Simulation summary

Calculations on a neutral Ir vacancy defect in IrNiCu2Al4 (Cmm2) (32-atom simulation cell) with MS-PBEl yield a density of states within about 0.4 eV of the Fermi energy of 0.301 states/eV per atom.
With AM05, we obtain for the MgAuZn2(100) surface (I-4m2) (film thickness 8.1 Å) (remark: doubtful) a density of states within about 0.2 eV of the Fermi energy of 0.333 states/eV per atom.
With PET-OMat-S (machine-learned potential), we obtain for Fe4Co8SiGe3 (Pm-3m) an incompressibility of 174 GPa.
Calculations on a neutral Pb-on-Br antisite in Pb2GeBr6 (P-31m) (27-atom cell, from the pure elements) with DFT (LDA) (remark: doubtful: it includes the strain energy of another functional's geometry) yield a defect formation energy of 3.09 eV.
With PBEsol+SOC, we obtain for linzhiite (FeSi2) a density of states within about 0.4 eV of the Fermi energy of 0.407 states/eV per atom.
With DFT-r2SCAN, we obtain for Se replacing S (site 4 of 4) in In3GaS4 (Pm) (1 of 16 replaced) a substitution energy E_sub of 0.24 eV.
With DFT-PBEsol, we obtain for a (110) thin film of CrMnIrSi (thickness t ≈ 8 Å) (remark: doubtful) a density of states within about 0.2 eV of the Fermi energy of 0.617 states/eV per atom, a DOS spin polarization near EF of 38.94 % and a highest spin moment of any atom of 3.312 μ_B.
Calculations on La2AgCu (Pmn2_1) with DFT-r2SCAN yield a unit-cell edge length a of 4.801 Å, a b of 7.732 Å, a unit cell dimension c of 5.778 Å, a crystallographic density Dx of 6.955 g/cm3, an average nearest-neighbour interatomic distance of 2.930 Å and a minimum nearest-neighbour distance of 2.803 Å.
With DFT-r2SCAN, we obtain for CaMgSb2 (Pmmn) a formation energy per atom of -0.78 eV per atom.
With r2SCAN+D3(BJ), we obtain for a two-dimensional crystal of Ga6Te5Se (Cm) (2 layers thick) (remark: doubtful) an electron affinity (EA) of 3.54 eV.
Calculations on LaSbO4 (I4_1/a) with MACE-MPA-0 (machine-learned potential) yield a frequency of the lowest Γ-point optical mode (negative values denote imaginary frequencies) of 67.66 1/cm.
With DFT-HSE06, we obtain for the Ti4AuC2As(11-20) surface (P-6m2) (film thickness 6.2 Å) a density of states within about 0.2 eV of the Fermi energy of 0.418 states/eV per atom.
With DFT-r2SCAN, we obtain for Ti6WCo5 (Immm) (remark: doubtful: it includes the strain energy of another functional's geometry) a formation energy per atom of -0.32 eV per atom.
With DFT-r2SCAN, we obtain for K4InBrCl4 (Cm) a hole effective mass (harmonic mean over directions) of 0.958 m_0 and an alloy formation enthalpy from the I4/m parent compounds K4InBr5 and K4InCl5 of 3.788 meV atom⁻¹.
With DFT-HSE06, we obtain for a neutral Al-on-Cu antisite in IrCu2Al3 (P4/mmm) (relative to the pure elements, supercell of 24 atoms) (remark: doubtful: it includes the strain energy of another functional's geometry) a defect formation energy of 1.37 eV.
Calculations on pyrochlore Sc2Si2O7 with r2SCAN0 yield a strong-absorption onset (α = 10 μm⁻¹) of 7.503 eV, a reflectance at 589 nm of 9.226 %, a RI at 589 nm of 1.873, an Im(ñ) at 589 nm of 0.000, a RI at 193 nm of 2.158 and an Im(ñ) at 193 nm of 0.000. Experiment gives Sc2Si2O7 (thortveitite, C2/m) a refractive index of 1.809 (single crystal, at 589 nm, greatest principal value).
With HSEsol, we obtain for the ScNbO4(110) surface (C2/c) (film thickness 9.0 Å) (remark: doubtful: it includes the strain energy of another functional's geometry) a surface energy γ of 1.04 J m⁻².
With DFT-HSE06, we obtain for the TaNbW2(110) surface (Fm-3m) (film thickness 11.3 Å) a work function of 4.86 eV.
Calculations on CsLiTeCl6 (P312) with mBEEF yield an atomic volume of 33.6 Å^3/atom.
Calculations on Li3BiO4 (Fmmm) with DFT-PBEsol (remark: doubtful: it relaxed to a cell whose proportions differ from the given one's by over 8%) yield a median optical transition energy of 5.079 eV.
Calculations on a neutral Hf vacancy in HfSeH2 (R3m) (32-atom cell, from the pure elements) with N12 (remark: doubtful: it includes the strain energy of another functional's geometry) yield a defect formation energy of 5.94 eV.
Calculations on Sb replacing Se in NaAlSe2 (C2/c) (1 of 16 replaced) with DFT-r2SCAN yield a theoretical widest band gap in the vicinity of the Fermi level of 1.868 eV and a theoretical gap between the highest occupied and lowest unoccupied levels of 0.646 eV.
Calculations on a neutral Mg vacancy defect (next to 4 S) in Mg2Cd2S3Se (Cm) (relative to the pure elements, supercell of 32 atoms) with AM05 (remark: doubtful: it includes the strain energy of another functional's geometry) yield a defect formation energy of 5.63 eV.
Calculations on the M-TbTaO4(010) surface (film thickness 5.5 Å) with DFT-r2SCAN (remark: doubtful: the cell isn't fully relaxed) yield a net magnetic moment μ of 1.00 μB per atom.